DFT results

At the TPSS level, CaPbTe2 (P4/mmm) (under biaxial strain of +0.8% in the (001) plane) shows an electron effective mass of 0.14 electron masses.
According to DFT-LDA, Ba2O8Si2Sn (P4bm) has an electron effective mass of 0.44 electron masses.
At the WC level, ordered GaP0.5As0.5 (P-4m2) shows an electron effective mass of 0.06 electron masses.
At the DFT-LDA level, orthorhombic calcium chloride (Pnnm) shows an electron effective mass of 0.80 electron masses.